Calculations on Cd2Hg2ZnSe3S2 (#8) (+1% equibiaxial strain in (100)) with HSE06 yield an a-axis lattice constant of 14.00 Å, a cell length b of 4.238 Å, a unit-cell parameter c of 10.46 Å, a theoretical density of 6.160 g/cm3, a mean NN distance of 2.533 Å and a shortest center-to-vertex distance in the Hg coordination polyhedron of 2.570 Å.